Computed values

Formula, Space group, Case, Theory, Remark, Result
β-ZrSi, Cmcm, "In substituting for Si, 1 in 12", r2SCAN, -, DOS near E_F (about ±0.4 eV) 0.315 states/eV per atom
Mg₃AuZn₈, Cm, "neutral Zn(Mg) center (next to 1 Au, 3 Mg and 12 Zn), supercell of 36 atoms", r2SCAN, -, DOS near E_F (about ±0.4 eV) 0.223 states/eV per atom
La₃Y₂ScTe₆, P1̄, "S(Te) center (next to 3 La, 1 Sc and 2 Y), on 1 of 18 sublattice sites", HSE06, -, DOS near E_F (about ±0.4 eV) 0.481 states/eV per atom
Zr₅Ge₃O, P6₃/mcm, "neutral V(Zr) center (17-fold site), supercell of 36 atoms", HSEsol, -, DOS near E_F (about ±0.4 eV) 0.327 states/eV per atom
MnNi₆Zn, P4/mmm, "Al(Zn) center, on 1 of 4 sublattice sites", r2SCAN, -, DOS near E_F (about ±0.4 eV) 0.680 states/eV per atom; spin polarisation near the Fermi level -40.28 %; M_tot per cell 26.29 Bohr magnetons; maximum local spin moment 3.561 Bohr magnetons
HfPdSn, P63mc, "neutral H interstitial, 36-atom cell", r2SCAN+SOC, -, DOS near E_F (about ±0.4 eV) 0.225 states/eV per atom
LuCu₂Si₂, I4/mmm, -, r2SCAN-L, -, DOS near E_F (about ±0.4 eV) 0.214 states/eV per atom
MnTa₂S₄Se₂, P3m1, -, HSE06, not the ground state, DOS near E_F (about ±0.4 eV) 0.285 states/eV per atom; spin polarisation near the Fermi level -10.34 %; maximum local spin moment 3.743 Bohr magnetons
gold, C2/m, "Pt(Au) center (site 2 of 2), on 1 of 27 sublattice sites", LDA, doubtful, DOS near E_F (about ±0.4 eV) 0.256 states/eV per atom
La6Ge2Te3S, P-1, "neutral La vacancy (next to 1 Ge, 2 S and 3 Te), 36-atom cell", WC, -, DOS near E_F (about ±0.4 eV) 0.335 states/eV per atom
FeB-type titanium monosilicide, -, -, MGGAC, -, DOS near E_F (about ±0.4 eV) 0.355 states/eV per atom
Ta₁₉VMo₁₂, I4mm, -, MS-PBEl, -, DOS near E_F (about ±0.4 eV) 0.890 states/eV per atom
Ba2ScP2, C2/c, "C substituting for P, 1 in 12", r2SCAN, -, DOS near E_F (about ±0.4 eV) 0.551 states/eV per atom
YbHg₂, P6/mmm, -, HSE12, -, DOS near E_F (about ±0.4 eV) 0.341 states/eV per atom
Y6SbP2S3, C2/m, "Te substituting for P, 25% Te", v2-sregTM, -, DOS near E_F (about ±0.4 eV) 0.352 states/eV per atom
Hf2Zr3Se7Te3, P1, "P substituting for Se (site 4 of 7), 1 in 14", r2SCAN+D3(BJ), -, DOS near E_F (about ±0.4 eV) 0.148 states/eV per atom